Calculated properties

- spinel LiV2O4, uniaxial strain ∥ [001]: -1.5%: SCAN net moment 0.43 μB per atom